Within vdW-DF, Rh3Pt13 [Amm2, #38] is found to have a D(E) averaged from about 0.4 eV below to about 0.4 eV above E_F of 1.606 states/eV per atom.

Fe replacing Al (Fe_Al) in NiCuAl2 [Fm-3m, #225] (substitution level 1/16) was studied in r²SCAN, where its D(E) averaged from about 0.4 eV below to about 0.4 eV above E_F equals 0.286 states/eV per atom, its spin polarisation near the Fermi level equals -12.13 %, its total spin moment per cell equals 3.498 Bohr magnetons and its maximum atom-resolved spin moment equals 3.004 Bohr magnetons.

CoRhCu2Al4 [Cmm2] was studied in TM, where its D(E) averaged from about 0.4 eV below to about 0.4 eV above E_F equals 0.142 states/eV per atom.

Ca2Pt6Si3 [P31m, #157] was studied in HSE, where its D(E) averaged from about 0.4 eV below to about 0.4 eV above E_F equals 0.295 states/eV per atom.